revTPSS predicts that In4Ga4As7P (Pm) (remark: doubtful: it includes the strain energy of another functional's geometry) has an energy of mixing from InGaAs2 and InGaP2 in the Amm2 structure of 3.443 meV/atom.

revTPSS gives Ga4In4As3P5 (Amm2, no. 38) (remark: doubtful: it includes the strain energy of another functional's geometry) an energy of mixing from InGaAs2 and InGaP2 in the Amm2 structure of 3.961 meV/atom.